Computed values

At the PBE+D3 level, Na₄PNCl₂ [No. 156] (remark: doubtful: it includes the strain energy of another functional's geometry) shows a formation energy per atom of -1.03 eV/atom. According to PBEsol, Hf₃ZrO₈ [No. 21] has a formation energy per atom of -3.62 eV/atom. At the PBE level, NbTiCa₂O₆ [No. 123] shows a formation energy per atom of -3.00 eV/atom. According to PBE, Ti₄C₃ [No. 166] has a formation energy per atom of -0.56 eV/atom. According to PBE, PtSi₂C₂Sn [No. 44] has a formation energy per atom of -0.04 eV/atom. According to PET-OMat-S (machine-learned potential), BaNi₂GePb [No. 107] has a formation energy per atom of -0.29 eV/atom. At the PBEsol level, Pb₃Si₅ [No. 8] shows a formation energy per atom of 0.29 eV/atom. At the PET-OMat-S (machine-learned potential) level, CoPtSi [No. 216] shows a formation energy per atom of -0.54 eV/atom. According to PBE, Ta₂O₅ [No. 12] (C2 starting geometry) (remark: doubtful: it includes the strain energy of another functional's geometry) has a formation energy per atom of -2.85 eV/atom. As measured, Ta2O5 (phase not stated) has a formation enthalpy of -2100 kJ/mol (298 K). According to SevenNet-l3i5 (machine-learned potential), NiRu₁₁ [No. 25] has a formation energy per atom of 0.04 eV/atom. According to MACE-MPA-0 (machine-learned potential), SnCaSc₂O₆ [No. 146] has a formation energy per atom of -3.01 eV/atom. At the LDA level, CrB [No. 62] shows a formation energy per atom of -0.56 eV/atom. As measured, CrB (orthorhombic, Cmcm) has a formation enthalpy of -75.4 kJ/mol, or -0.391 eV/atom.